Computed values

Within PET-OMat-S (machine-learned potential), a Te_Sb center (next to 1 In and 5 Sn) in tetragonal InSn₂Sb₃ [#139] (substitution level 1/15) is found to have a substitution energy of -0.63 eV. Li substituting for Ag in AgGa2Se4 [P-42m] (1 in 4) was studied in HSE06, where its substitution energy equals -1.61 eV. Within r2SCAN+SOC, Pt substituting for Pd in SrPdIn [Pnma] (1 in 8) (remark: doubtful: it includes the strain energy of another functional's geometry) is found to have a substitution energy of -0.40 eV. An Au_Ag center in tetragonal AgInGa₂ [#123] (substitution level 1/8) was studied in r2SCAN+SOC, where its substitution energy equals -0.44 eV. Within SCAN+rVV10, a Pd_Pt center (next to 12 Pt) in rhombohedral RhPt₄ [#166] (substitution level 1/28) (remark: doubtful: it includes the strain energy of another functional's geometry) is found to have a substitution energy of -0.18 eV. Within HSE06, a Ni_Fe center in orthorhombic RbFeS₂ [#71] (substitution level 1/8) (remark: doubtful: it includes the strain energy of another functional's geometry) is found to have a substitution energy of 1.24 eV. Ca substituting for La (next to 8 Ge and 4 Pt) in La2PtGe3 [Pmm2] (1 in 8) was studied in HSE06, where its substitution energy equals 0.96 eV. Within LDA, an O_N center (site 3 of 3) in rhombohedral Ga₄Al₂N₅P [#146] (substitution level 1/10) (remark: doubtful: it includes the strain energy of another functional's geometry) is found to have a substitution energy of -0.54 eV. Within PBEsol, a Mg_In center in tetragonal Zr₂AgIn [#139] (substitution level 1/8) is found to have a substitution energy of 0.96 eV. Within PBEsol, Zr substituting for Cd in wurtzite CdS [P63mc] (1 in 18) (remark: doubtful) is found to have a substitution energy of 0.19 eV. Within r2SCAN, Mg substituting for Zn in ZrCo2Zn [P4/mmm] (1 in 8) is found to have a substitution energy of 0.59 eV. Ag substituting for Ir in CaIrPtSi2 [Cmme] (1 in 6) was studied in PBEsol (remark: doubtful), where its substitution energy equals 1.86 eV. A Pd_Ir center in hexagonal Hf₂IrAl₃ [#194] (substitution level 1/6) was studied in GAM, where its substitution energy equals 0.51 eV. A Hf_Ta center (site 1 of 2) in rhombohedral Ta₄Mo₃ [#166] (substitution level 1/16) was studied in r2SCAN, where its substitution energy equals 0.51 eV. Within r2SCAN+rVV10, a P_S center (site 5 of 5) in monoclinic ordered CdS₀.₆₂₅Te₀.₃₇₅ [#8] (substitution level 1/10) is found to have a substitution energy of 2.15 eV. Te substituting for I in NaH4O2I [P-1] (1 in 6) was studied in r2SCAN, where its substitution energy equals 2.44 eV.